RhSbS (Pmn21), uniaxial strain ε = +1.5% along [100]; MACE-MPA-0 (machine-learned potential); elastic strain energy: 1.593 meV atom⁻¹; uniaxial stress (tension positive): 1.783 GPa
SnReS4 (P3m1); rVV10; incompressibility: 49 GPa
LiCuGa2Se2S2 (C2); PET-OMAD-S+D3(BJ) (machine-learned potential); G_H: 24.73 GPa; Young's modulus (Voigt–Reuss–Hill average): 65.53 GPa; Hill-averaged Poisson ratio: 0.325; longitudinal wave speed c_L in a polycrystal: 4.568 km/s; speed of sound (shear waves, polycrystal): 2.326 km/s; Θ_D (elastic): 287.7 K
Ag2AlSbSe4 (Cmme); PBEsol; DOS within ~0.4 eV of E_F: 0.196 states/eV per atom
CoNiV2Sb4 (P-3m1); SevenNet-l3i5 (machine-learned potential); G_H: 26.64 GPa; Young's modulus (Voigt–Reuss–Hill average): 73.33 GPa; C11: 103.1 GPa; C12: 84.57 GPa; C13: 97.77 GPa; C33: 169.2 GPa
Ag2CdSiSe3Te (Cm); r2SCAN0; calculated band gap E_g: 2.1 eV
GeH3Cl (Cmc21), under biaxial strain of +1% in the (001) plane; HLE17; electron effective mass m*: 0.79 m₀
Nb4VRu5 (P4/mmm); r2SCAN; crystallographic density D_x: 10.04 g/cm3; average nearest-neighbor distance ⟨d_NN⟩: 2.673 Å; a-axis length: 3.017 Å; length of lattice vector c: 16.86 Å; mean bond length between the Ru site and its 12 nearest neighbours: 2.815 Å